Simulation summary

| Compound | Symmetry | Case | Functional | Result |
|---|---|---|---|---|
| MnPtAl | P63/mmc | - | r2SCAN | magnetic moment 1.34 μB/atom |
| Cu2HgTiTe4 | P-42m, tetragonal | temperature: 300 | Boltzmann equation in PET-MAD, on a structure that the potential relaxed and DFT didn't | mean lattice thermal conductivity at 300 K by the Boltzmann equation in a learned potential 1.28 W/(m K); lattice thermal conductivity in its best direction at 300 K by the Boltzmann equation in a learned potential 1.40 W/(m K); lattice thermal conductivity in its worst direction at 300 K by the Boltzmann equation in a learned potential 1.05 W/(m K); ratio of the best direction's lattice thermal conductivity to the worst's at 300 K by the Boltzmann equation in a learned potential 1.33; mean lattice thermal conductivity with one isotope of each element at 300 K by the Boltzmann equation in a learned potential 1.30 W/(m K); mean width of the phonons, as a share of their frequency, at 300 K by the Boltzmann equation in a learned potential 2.95 % |